LiRh$_{4}$SbAs$_{2}$ [P4/mmm] was studied in r2SCAN meta-GGA, where its formation energy equals -0.5 eV per atom.
lithium orthothiosilicate [I-42m] was studied in r²SCANh, where its calculated least direct gap equals 5.18 eV, its density equals 1.74 g/cm³ and its energy above competing phases equals 54 meV/atom. Experiment gives Li4SiS4 (orthorhombic, Pnma) a density of 1.864 g/cm³ (calculated from X-ray cell).
Within HSE06 hybrid DFT, Rb$_{2}$PtH$_{6}$ [Fm-3m] is found to have a calculated least direct gap of 5.08 eV.
Within r²SCAN+U, Mn$_{3}$Ti$_{3}$O$_{8}$ [P2/c] is found to have a volume of 12 Å³ per atom.
Within r2SCAN meta-GGA, Y$_{2}$Fe$_{2}$Co$_{9}$Ni$_{6}$ [R-3m] is found to have a magnetic moment of 1.2 μB per atom.
Within r²SCAN+U+rVV10, CsCrWCl$_{6}$ [Cm] is found to have an energy above competing phases of 69 meV/atom.
Within r2SCAN meta-GGA, nickel diphosphide [Pnma] is found to have a density of 4.49 g/cm³, an energy above competing phases of 62 meV/atom and a cohesive energy of 4.18 eV/atom. In experiments on NiP2 (phase not stated), the density is 4.7 g/cm³ (synthesised at 65 kbar).
La$_{2}$PdPtBi$_{2}$ [P-4m2] was studied in HSE06 hybrid DFT, where its magnetic moment equals 0.0 μB per atom.
Within DFT (PBE), gallium phosphate [I-4] is found to have a magnetic moment of 0.0 μB per atom.
NaInS$_{2}$ [P2/m] was studied in r²SCAN+rVV10, where its density equals 4.10 g/cm³, its energy above competing phases equals 40 meV/atom and its cohesive energy equals 3.56 eV/atom.
AgNiF$_{3}$ [C2/m] (start: HSE06) was studied in DFT (HSE06), where its band gap of the HSE06 run from which G0W0 starts equals 2.89 eV.
NiFe$_{2}$F$_{6}$ [C2/m] was studied in r²SCAN+U, where its density equals 4.24 g/cm³.